* Ca1 La2 Nb1 O6 in R3̄, No. 148: r²SCAN other spins edge below the valence band top 3.57 eV, other spins edge above the conduction band bottom 0.00 eV
* Mn2(CO3)3 in P1: r2SCAN+U other spins edge below the valence band top 0.89 eV, other spins edge above the conduction band bottom 0.35 eV
* Eu2 O11 Te4 in C2/c, No. 15: r²SCAN other spins edge below the valence band top 0.09 eV, other spins edge above the conduction band bottom 3.44 eV
* Br6 Gd1 Sc1 in C2, No. 5: r2SCAN+rVV10 other spins edge below the valence band top 0.09 eV, other spins edge above the conduction band bottom 0.05 eV
* Co4 In1 O8 in Cm, No. 8: r2SCAN+U other spins edge below the valence band top 0.01 eV, other spins edge above the conduction band bottom 0.60 eV
* Co2 Fe3 Nb1 O24 P6 in R3, No. 146: r2SCAN+U other spins edge below the valence band top 0.11 eV, other spins edge above the conduction band bottom 0.19 eV
* Co1 F6 Li1 Ru1 in P3̄1c, No. 163: r2SCAN+U other spins edge below the valence band top 0.29 eV, other spins edge above the conduction band bottom 1.29 eV
* Ba3 Cr4 F20 Na2 in P2₁/c, No. 14: r2SCAN+U other spins edge below the valence band top 2.19 eV, other spins edge above the conduction band bottom 0.95 eV
* Ce1 F6 V1 in C2/m, No. 12: r2SCAN+U other spins edge below the valence band top 4.47 eV, other spins edge above the conduction band bottom 1.23 eV
* Br6 Ce1 Cs1 Hg1 in P312, No. 149: r2SCAN+rVV10 other spins edge below the valence band top 1.85 eV, other spins edge above the conduction band bottom 0.03 eV
* Li2ScNpTe4 in P2/m: r2SCAN+rVV10 other spins edge below the valence band top 0.87 eV, other spins edge above the conduction band bottom 0.20 eV
* Rb2LiNpCl6 in C2/m: r2SCAN+U other spins edge below the valence band top 2.25 eV, other spins edge above the conduction band bottom 0.77 eV
* K1 Mn1 O8 Sn3 in Cm, No. 8: r2SCAN+U other spins edge below the valence band top 2.20 eV, other spins edge above the conduction band bottom 0.37 eV
* Ce1 La1 O2 Se1 in P3m1, No. 156: r²SCAN other spins edge below the valence band top 2.00 eV, other spins edge above the conduction band bottom 0.25 eV
* Y3AmS6 in P21/m: r²SCAN other spins edge below the valence band top 0.18 eV, other spins edge above the conduction band bottom 1.50 eV
* Mn1 O11 P3 Sr2 in P2₁/c, No. 14: r2SCAN+U other spins edge below the valence band top 0.41 eV, other spins edge above the conduction band bottom 2.35 eV
* Sr4V4O11 in Pm: r2SCAN+U other spins edge below the valence band top 1.91 eV, other spins edge above the conduction band bottom 0.58 eV
* Cu2 Fe3 O24 P6 Sb1 in P1, No. 1: r2SCAN+U other spins edge below the valence band top 0.02 eV, other spins edge above the conduction band bottom 0.55 eV
* CsCeP4O12 in P21: r2SCAN+U other spins edge below the valence band top 2.93 eV, other spins edge above the conduction band bottom 0.86 eV
* K4N2Br3 in C2/c: r2SCAN+rVV10 other spins edge below the valence band top 3.49 eV, other spins edge above the conduction band bottom 0.28 eV
* Br6 K1 Rb2 Ti1 in Pmmn, No. 59: r2SCAN+U+rVV10 other spins edge below the valence band top 1.06 eV, other spins edge above the conduction band bottom 0.67 eV
* Cr1 Rb1 Sn1 Te3 in P2₁/m, No. 11: r2SCAN+rVV10 other spins edge below the valence band top 0.08 eV, other spins edge above the conduction band bottom 0.85 eV
* Na₂CoU₂(C₂O₄)₆·4H₂O in P1̄, No. 2: r2SCAN+U other spins edge below the valence band top 0.73 eV, other spins edge above the conduction band bottom 0.81 eV
* Pa1 Rb2 Sm2 Te6 in C2/m, No. 12: r2SCAN+rVV10 other spins edge below the valence band top 0.91 eV, other spins edge above the conduction band bottom 0.09 eV
* Co3(AsO4)2·8H2O in C2/m: r2SCAN+U+rVV10 other spins edge below the valence band top 0.00 eV, other spins edge above the conduction band bottom 0.13 eV
* K1 O8 in P1, No. 1: r2SCAN+rVV10 other spins edge below the valence band top 1.10 eV, other spins edge above the conduction band bottom 0.16 eV
* Nb1 P2 S6 in P1, No. 1: r2SCAN+rVV10 other spins edge below the valence band top 0.95 eV, other spins edge above the conduction band bottom 0.18 eV
* Na1 Nb10 O18 in P2₁/c, No. 14: r²SCAN other spins edge below the valence band top 0.07 eV, other spins edge above the conduction band bottom 0.05 eV
* MoP2O7 in P21: r2SCAN+U other spins edge below the valence band top 1.38 eV, other spins edge above the conduction band bottom 1.15 eV
* C₁₄H₃₂B₂CoO₁₈ in P1̄, No. 2: r2SCAN+rVV10 other spins edge below the valence band top 0.93 eV, other spins edge above the conduction band bottom 0.03 eV
* Cr1 O6 W1 Zn2 in P2₁/c, No. 14: r2SCAN+U other spins edge below the valence band top 1.91 eV, other spins edge above the conduction band bottom 0.67 eV
* Br6 Na2 Np1 Tl1 in R3, No. 146: r2SCAN+U other spins edge below the valence band top 0.88 eV, other spins edge above the conduction band bottom 0.74 eV